Simulation summary

We ran r2SCAN meta-GGA on the yttrium cobalt phosphide Y$_{2}$CoP (P2$_{1}$/m) and found that its number of 4d electrons per yttrium atom in filled states is 2.1, its yttrium 4d band centre (filled states only, Fermi level at zero) is -2.14 eV, its number of 3d electrons per cobalt atom in filled states is 7.8, its cobalt 3d band centre (filled states only, Fermi level at zero) is -2.01 eV, its number of 3p electrons per phosphorus atom in filled states is 4.0 and its phosphorus 3p band centre (filled states only, Fermi level at zero) is -3.65 eV.
We ran r2SCAN meta-GGA on RhCuGa2 (Cmme) and found that its number of 4p electrons per gallium atom in filled states is 2.2 and its gallium 4p band centre (filled states only, Fermi level at zero) is -4.85 eV.
We ran r2SCAN meta-GGA on intermetallic YRhPt$_{2}$ (P4/mmm) and found that its number of 4d electrons per yttrium atom in filled states is 2.2, its yttrium 4d band centre (filled states only, Fermi level at zero) is -3.14 eV, its number of 4d electrons per rhodium atom in filled states is 8.3, its rhodium 4d band centre (filled states only, Fermi level at zero) is -2.04 eV, its number of 5d electrons per platinum atom in filled states is 8.9 and its platinum 5d band centre (filled states only, Fermi level at zero) is -3.24 eV.
When intermetallic Pd$_{2}$Pt$_{8}$Ga (C2/m) is calculated with r2SCAN meta-GGA, the number of 4d electrons per palladium atom in filled states is 9.3, the palladium 4d band centre (filled states only, Fermi level at zero) is -2.74 eV, the number of 5d electrons per platinum atom in filled states is 8.9, the platinum 5d band centre (filled states only, Fermi level at zero) is -3.38 eV, the number of 4s electrons per gallium atom in filled states is 1.2 and the gallium 4s band centre (filled states only, Fermi level at zero) is -7.85 eV.
When the tantalum palladium telluride TaPdTe$_{2}$ (P2$_{1}$/c) is calculated with r2SCAN+rVV10, the number of 4d electrons per palladium atom in filled states is 9.2, the palladium 4d band centre (filled states only, Fermi level at zero) is -3.94 eV, the number of 5d electrons per tantalum atom in filled states is 4.0, the tantalum 5d band centre (filled states only, Fermi level at zero) is -2.75 eV, the number of 5s electrons per tellurium atom in filled states is 1.8 and the tellurium 5s band centre (filled states only, Fermi level at zero) is -11.77 eV.
We ran r2SCAN meta-GGA on NdRuAsO (P4/nmm) and found that its number of 4p electrons per arsenic atom in filled states is 3.5, its arsenic 4p band centre (filled states only, Fermi level at zero) is -3.92 eV, its number of 2p electrons per oxygen atom in filled states is 4.8 and its oxygen 2p band centre (filled states only, Fermi level at zero) is -4.06 eV.
When the calcium iron gallium carbide CaFe$_{2}$Ga$_{2}$C (P4/mmm) is calculated with r2SCAN meta-GGA, the number of 3d electrons per iron atom in filled states is 6.7, the iron 3d band centre (filled states only, Fermi level at zero) is -2.94 eV, the number of 4s electrons per gallium atom in filled states is 1.3, the gallium 4s band centre (filled states only, Fermi level at zero) is -7.20 eV, the number of 4p electrons per gallium atom in filled states is 2.5 and the gallium 4p band centre (filled states only, Fermi level at zero) is -3.12 eV.
When InNb$_{3}$(PO$_{4}$)$_{6}$ (R3) is calculated with r2SCAN meta-GGA, the number of 3p electrons per phosphorus atom in filled states is 1.0, the P 3p-band center vs. VBM (occupied states) is -5.03 eV, the number of 2p electrons per oxygen atom in filled states is 5.0 and the O 2p-band center vs. VBM (occupied states) is -2.78 eV.